DFT results

[r2SCAN+rVV10] a free-standing (110) film of 6 cation layers cut from tetragonal (P42/nmc) HfO2, indexed on a 3.6 × 3.6 × 5.2 Å cell, 1×2 cell, bare, held to its symmetry (remark: not checked against measurements; keeps its phase only while its symmetry is held): surface stress along the 5.04 Å cell edge (tensile positive) = -0.13 N/m, surface stress perpendicular to the 5.04 Å cell edge (tensile positive) = 0.89 N/m, magnitude of the surface shear stress along the 5.04 Å cell edge = 0.00 N/m